formula	space group	method	result
monoclinic C6H14N4O2	No. 15	r²SCAN+rVV10	electron mass (along b) 3.4 m_e; electron mass (at 14° from [10−1]) 5.5 m_e; electron mass (at 3° from [101]) 9.3 m_e
orthorhombic C4H8BrNO2	No. 19	r²SCAN+rVV10	electron mass (along b) 2.2 m_e; electron mass (along a) 10 m_e; electron mass (along c) 15 m_e